LAK run on S3 Sn1 Te1 Zr1 (P3m1) finished: density of states within about 0.2 eV of the Fermi energy = 0.253 states/eV per atom
PBEsol run on Cr1 Ga1 Pt6 (P4/mmm) finished: calculated Eg = 0.00 eV